At the PBE level, orthorhombic Cd2BeS2Se (Imm2, #44) shows a hole effective mass (harmonic mean over directions) of 0.337 m_e.
According to GLLB-SC, orthorhombic Ge2N2O (Imm2, #44) (under uniaxial strain of -1.5% in the [010] direction) has a hole effective mass (harmonic mean over directions) of 1.587 m_e.
According to r2SCAN+rVV10, trigonal Al3AsSb2 (P3m1, #156) has a hole effective mass (harmonic mean over directions) of 0.224 m_e.
According to PBE, orthorhombic hafnium germanate (Cmmm, #65) has a hole effective mass (harmonic mean over directions) of 1.725 m_e, a G_VRH of 101.9 GPa, an E_VRH of 260.4 GPa, a Poisson's ratio (Voigt–Reuss–Hill average) of 0.278 and a longitudinal sound velocity vl (polycrystalline) of 6.594 km s⁻¹.